| Crystal | Space group | Case | Method | Remark | Result |
|---|---|---|---|---|---|
| (001)-oriented TaVB3 surface | Cmcm, no. 63 | 9.1 Å slab | DFT-r2SCAN | - | DOS within ~0.2 eV of EF 0.280 states/eV per atom |
| (100)-oriented Zr2FeSi2 surface | P4/mbm, no. 127 | 12.3 Å slab | DFT-HSE06 | doubtful: it includes the strain energy of another functional's geometry | surface energy 2.23 J m⁻² |
| YTaN2O | Pnma, no. 62 | - | r2SCAN+rVV10 | - | effective mass of electrons 0.35 m_0 |
| Mg3Y3IrCuZn | P3, no. 143 | neutral Y vacancy (V_Y), 27-atom cell, chemical potentials of the pure elements | DFT-PBEsol | - | formation enthalpy 2.95 eV |
| Lu2Sc4Al2N | I4/mmm | - | DFT-r2SCAN | - | calculated band gap 0.00 eV |
| Hf2NiSi3 | Fmmm | Sn substituting for Si (site 1 of 2), 1 in 18 | DFT-PBEsol | - | DOS within ~0.4 eV of EF 0.281 states/eV per atom |
| (110)-oriented Co3CuAl4 surface | P2/m, no. 10 | 6.9 Å slab | DFT-r2SCAN | - | DOS within ~0.2 eV of EF 0.602 states/eV per atom |
| Ga3N2P | P3m1 | neutral Ga vacancy (next to 3 N), 24-atom cell, from the pure elements | r2SCAN+D3(BJ) | - | formation enthalpy 4.81 eV |
| (010)-oriented ordered AgCl0.5Br0.5 surface | Fmm2, no. 42 | 17.7 Å slab | MGGAC | - | calculated band gap 2.40 eV |
| Lu3TlC | Pm-3m, no. 221 | - | DFT-PBEsol | - | DOS within ~0.4 eV of EF 0.259 states/eV per atom |
| Fe3C-type Pt3Si | - | Al substituting for Si (Al_Si), 1 out of 8 | DFT-r2SCAN | - | substitutional energy -0.59 eV |
| anti-NiAs-type NbN | - | Zn substituting for Nb (Zn_Nb), 1 out of 18 | DFT-HSE06 | - | DOS within ~0.4 eV of EF 0.191 states/eV per atom |